When Ga$_3$In$_3$Se$_4$Te$_2$ in Cm, monoclinic is calculated with LDA, the directional harmonic mean hole mass ⟨1/m$_h$*⟩⁻¹ is 0.157 m₀.

We ran rVV10 on an atomically thin sheet of GeI$_2$ (germanium(II) iodide) in R$\bar{3}$m, rhombohedral (2 monolayers) and found that its directional harmonic mean hole mass ⟨1/m$_h$*⟩⁻¹ is 1.103 m₀.

We ran r²SCAN on SnCd$_2$GeP$_4$ in I$\bar{4}$, tetragonal and found that its directional harmonic mean hole mass ⟨1/m$_h$*⟩⁻¹ is 0.186 m₀.

We ran r²SCAN on Al$_5$N$_3$As$_2$ in C2, monoclinic and found that its directional harmonic mean hole mass ⟨1/m$_h$*⟩⁻¹ is 1.375 m₀.

We ran r²SCAN on Tl$_3$Cs$_2$I$_4$Br in C2/m, monoclinic and found that its directional harmonic mean hole mass ⟨1/m$_h$*⟩⁻¹ is 0.893 m₀ and its E$_{mix}$ (ref. Cs$_2$Tl$_3$I$_5$ and Cs$_2$Tl$_3$Br$_5$, both C2/m) is -1.264 meV/atom.

When V$_2$Se$_3$SH$_2$ in Pm, monoclinic is calculated with r²SCAN+D3(BJ), the directional harmonic mean hole mass ⟨1/m$_h$*⟩⁻¹ is 1.680 m₀, the median optical excitation energy is 3.496 eV and the E$_{mix}$ (ref. VSe$_2$H and VS$_2$H, both R3m) is -0.159 meV/atom.

We ran r²SCAN+D3(BJ)-ATM on PtSnHfSe$_6$ in Cm, monoclinic (remark: doubtful) and found that its directional harmonic mean hole mass ⟨1/m$_h$*⟩⁻¹ is 0.808 m₀.

When ThCs$_2$IBr$_5$ in I4mm, tetragonal is calculated with r²SCAN, the directional harmonic mean hole mass ⟨1/m$_h$*⟩⁻¹ is 1.176 m₀ and the E$_{mix}$ (ref. Cs$_2$ThI$_6$ and Cs$_2$ThBr$_6$, both Fm$\bar{3}$m) is 3.808 meV/atom.